First-principles data

Compound & System & Functional & Remark & Result \\
\hline
amorphous Ga-Zn-O with Ga:Zn = 2:1 & O atom (bonded to 2 Ga at 1.83 to 1.86 Å), defect-free, quenched sample 6 & LAK on r2SCAN geometries & such values missed their lab check; a learned potential made the glass & oxygen-17 quadrupolar coupling C_Q -3.59 MHz \\
amorphous Ga-Zn oxide (Ga:Zn = 1:5) & O atom (bonded to 4 Zn; 3.09 Å from the defect) at an O vacancy holding one H (charge +1; as H on metal; the missing O was bonded to 4 Zn; nearest metals Zn at 1.8 Å, Zn at 1.9 Å, Zn at 2.6 Å, Zn at 2.7 Å and Zn at 3.1 Å) & DFT (r2SCAN) & such values missed their lab check; a learned potential made the glass & oxygen-17 quadrupolar coupling C_Q -2.69 MHz; EFG tensor asymmetry 0.52 \\
amorphous In-Ga-O with In:Ga = 3:1 & O atom (bonded to 4 In at 2.10 to 2.20 Å), defect-free, quenched sample 7 & r2SCAN with semicore states & such values missed their lab check; a learned potential made the glass & oxygen-17 quadrupolar coupling C_Q 1.64 MHz \\
amorphous In-Ga-Zn-O (In:Ga:Zn = 3:1:1) & O atom (bonded to 2 In and 1 Ga; 2.95 Å from the defect) at an O vacancy holding two H (charge +2; as one H on metal and a hydroxyl; the missing O was bonded to 3 In and 1 Zn; nearest metals In at 2.1 Å, In at 2.2 Å, Zn at 2.7 Å, In at 2.7 Å and Zn at 2.9 Å) & LAK on r2SCAN geometries & such values missed their lab check; a learned potential made the glass; the sign means little, as η is near 1 & oxygen-17 quadrupolar coupling C_Q -3.49 MHz \\
amorphous In-Ga-O with In:Ga = 2:1 & O atom (bonded to 2 In and 1 Ga; to 2 In and 2 Ga without the defect; 2.08 Å from the defect) at an O vacancy with one H 2.6 Å away (charge -1; as H on metal; the missing O was bonded to 2 In and 1 Ga; the metals nearest to the vacant site are In at 1.4 Å, In at 1.9 Å, Ga at 2.2 Å, In at 3.4 Å and In at 3.4 Å) & LAK on r2SCAN geometries & such values missed their lab check; a learned potential made the glass; metals trap two of the electrons, and in HSE06 such forms are almost never as stable as charge +1 & oxygen-17 quadrupolar coupling C_Q 4.25 MHz \\
amorphous In-Zn oxide (In:Zn = 5:1) & O atom (bonded to 3 In at 2.06 to 2.16 Å), defect-free, quenched sample 4 & LAK on r2SCAN geometries & such values missed their lab check; a learned potential made the glass & oxygen-17 quadrupolar coupling C_Q 4.53 MHz \\
amorphous In-Ga-Zn-O (In:Ga:Zn = 3:2:1) & O atom (bonded to 2 In and 1 Ga; 2.79 Å from the defect) at an O vacancy holding one H (charge -1; as H on metal; the missing O was bonded to 2 In and 1 Ga; nearest metals Ga at 1.9 Å, In at 2.3 Å, In at 2.3 Å, In at 3.3 Å and In at 3.5 Å) & HSE06 on r2SCAN geometries & such values missed their lab check; a learned potential made the glass; it may ionize in a larger cell; metals trap two of the electrons, and in HSE06 such forms are almost never as stable as charge +1 & oxygen-17 quadrupolar coupling C_Q 4.94 MHz \\
amorphous In-Ga-Zn-O (In:Ga:Zn = 2:1:3) & O atom (bonded to 2 Ga and 1 Zn at 1.84 to 1.97 Å), defect-free, quenched sample 4 & r2SCAN with semicore states & such values missed their lab check; a learned potential made the glass & oxygen-17 quadrupolar coupling C_Q 4.74 MHz \\
amorphous In-Ga-Zn-O (In:Ga:Zn = 1:4:1) & O atom (bonded to 2 In and 2 Ga; to 1 In and 2 Ga without the defect; 2.99 Å from the defect) at interstitial H (charge -1; as a hydroxyl; nearest metals Ga at 2.4 Å, Ga at 2.7 Å, In at 2.8 Å, In at 3.0 Å and Ga at 3.1 Å) & DFT (r2SCAN) & such values missed their lab check; a learned potential made the glass; metals trap two of the electrons, and in HSE06 such forms are almost never as stable as charge +1 & oxygen-17 quadrupolar coupling C_Q 2.19 MHz; EFG tensor asymmetry 0.88 \\
amorphous Ga-Zn oxide (Ga:Zn = 1:2) & O atom (bonded to 2 Ga and 1 Zn; 3.22 Å from the defect) at an O vacancy holding one H (charge -1; as H on metal; the missing O was bonded to 1 Ga and 3 Zn; nearest metals Ga at 1.7 Å, Zn at 1.9 Å, Zn at 2.1 Å, Zn at 2.3 Å and Ga at 3.5 Å) & HSE06 on r2SCAN geometries & such values missed their lab check; a learned potential made the glass; metals trap two of the electrons, and in HSE06 such forms are almost never as stable as charge +1 & oxygen-17 quadrupolar coupling C_Q 4.34 MHz \\
amorphous In-Ga-O with In:Ga = 1:5 & O atom (bonded to 1 In and 3 Ga; 3.78 Å from the defect) at interstitial H (charge +1; as a hydroxyl; nearest metals Ga at 2.4 Å, Ga at 2.5 Å, Ga at 2.7 Å, Ga at 2.7 Å and In at 3.5 Å) & HSE06 on r2SCAN geometries & such values missed their lab check; a learned potential made the glass; includes a lasting rearrangement of the glass & oxygen-17 quadrupolar coupling C_Q 2.68 MHz \\
amorphous In-Ga-O with In:Ga = 1:2 & O atom (bonded to 2 In and 1 Ga; 3.88 Å from the defect) at interstitial H (charge +1; as a hydroxyl; nearest metals Ga at 2.5 Å, In at 2.9 Å, In at 2.9 Å, Ga at 3.0 Å and Ga at 3.2 Å) & DFT (r2SCAN) & such values missed their lab check; a learned potential made the glass; the structure isn't a minimum in HSE06 & oxygen-17 quadrupolar coupling C_Q 5.45 MHz; EFG tensor asymmetry 0.20 \\
amorphous In-Zn-O with In:Zn = 1:2 & O atom (bonded to 2 In and 2 Zn at 1.98 to 2.22 Å) (the higher in coupling of 2 such), defect-free, quenched sample 7 & LAK on r2SCAN geometries & such values missed their lab check; a learned potential made the glass & oxygen-17 quadrupolar coupling C_Q 2.56 MHz \\
amorphous In-Ga-Zn-O (In:Ga:Zn = 2:3:1) & O atom (bonded to 1 In and 2 Ga; 2.82 Å from the defect) at interstitial H (charge +1; as a hydroxyl; nearest metals Ga at 2.5 Å, Ga at 2.6 Å, Ga at 2.6 Å, Zn at 2.7 Å and In at 2.8 Å) & DFT (r2SCAN) & such values missed their lab check; a learned potential made the glass & oxygen-17 quadrupolar coupling C_Q 5.92 MHz; EFG tensor asymmetry 0.52 \\
amorphous In-Ga-Zn-O (In:Ga:Zn = 5:1:3) & O atom (bonded to 1 In and 3 Zn; to 2 In and 2 Zn without the defect; 2.72 Å from the defect) at interstitial H (charge -1; as H on metal; nearest metals In at 1.8 Å, In at 1.9 Å, Zn at 2.8 Å, Ga at 2.9 Å and Zn at 3.2 Å) & HSE06 on r2SCAN geometries & such values missed their lab check; a learned potential made the glass; usually not the lowest form at this charge & oxygen-17 quadrupolar coupling C_Q 2.34 MHz \\
amorphous Ga-Zn-O with Ga:Zn = 1:1 & O atom (bonded to 2 Ga and 1 Zn at 1.82 to 1.95 Å) (the higher in coupling of 2 such), defect-free, quenched sample 6 & LAK on r2SCAN geometries & such values missed their lab check; a learned potential made the glass & oxygen-17 quadrupolar coupling C_Q 5.93 MHz \\